Calculated properties

- low-density non-crystalline InGaZnO₄ (mass density 5.24 g/cm³), metal with a share of the trapped electrons at interstitial H (charge -1; with two electrons trapped on metals): HSE06 ΔSCF on r2SCAN geometries (remark: not checked against measurements; a learned potential made the glass; without the cell's charged background, about 0.2 eV higher per unit of positive charge; most sites include a lasting rearrangement of the glass; most sites are probably less stable than at charge +1) mean shift in Ga 2p core-electron binding energy (ΔCEBE) across 10 sites where the atom is gallium, measured from that element's average in the defect-free film -0.39 eV, Ga 2p BE shift vs. the defect-free film's Ga mean (lowest of 10 Ga sites) -0.77 eV, Ga 2p core-level shift (CLS) from the mean Ga 2p BE of the defect-free film, maximum across the 10 sites that are Ga -0.16 eV